DFT results

With HSE06, we obtain for the scandium silver hafnium telluride ScAgHfTe4 (Imma, No. 74) a computed minimum direct energy gap of 0.287 eV.

With PBEsol, we obtain for the beryllium cadmium zinc selenide BeCdZnSe3 (Imm2, No. 44) a computed minimum direct energy gap of 1.377 eV.

With evGW0@PBEsol, we obtain for the sodium yttrium silver chloride NaYAg2Cl6 (R3, No. 146) (at 6 GPa) a computed minimum direct energy gap of 5.168 eV.

Calculations on Pb4SnSeTe4 (I4/mmm, No. 139) with vdW-DF-cx yield a computed minimum direct energy gap of 0.413 eV.